Calculated properties

Zr6RuRh (I4/mmm) / PET-OMat-S (machine-learned potential) / formation energy -0.35 eV per atom
CdSnMg2Te4 (I-4) / PBEsol / formation energy -0.46 eV per atom
Ti2V3Mo (R-3m) / HSE06 / formation energy 0.01 eV per atom
Mg3InSn4 (Pmmm) / PBEsol / formation energy -0.12 eV per atom